Formula	Symmetry	System	Method	Remark	Result
pristine rutile SnO2(110)	-	C atom (in C5H7O2; bonded to O and 2 C; one of 2 alike) of reacted acetylacetone (enol) (split into C5H7O2 (on Sn) and H (on O)), surface coverage 0.78 nm⁻²	r²SCAN+rVV10	other products may be lower	bonded C–O distance 1.30 Å; length of the shortest carbon–carbon bond 1.39 Å; max. C-C bond distance 1.49 Å; height z (z = 0 at the top heavy atom of the adsorbate-free surface) 1.5 Å
ordered Hf0.5Zr0.5O2	Pc	complex of a missing oxygen atom and a carbon-for-oxygen substitution, polar ortho. phase, Hf and Zr (001) planes stacked alternately, O site of coordination number 3, net charge +2, C1 defect symmetry	RPBE at r²SCAN's lattice	-	bond length r(C–O) in the defect centre 1.573 Å
amorphous Al2O3 with a surface OH density of 7.2 nm⁻²	-	C atom (in a molecule with no bond to the surface; bonded to O and Ru; one of 3 alike) of intact adsorbed tricarbonyl(2,3-dimethylbutadiene)ruthenium, surface coverage 0.90 nm⁻²	r²SCAN+rVV10	one small patch, and a learned potential made the glass; the surface is metastable, as it has a lower form	bonded C–O distance 1.14 Å; bonded C–Ru distance 1.91 Å; height z (z = 0 at the top heavy atom of the adsorbate-free surface) 3.3 Å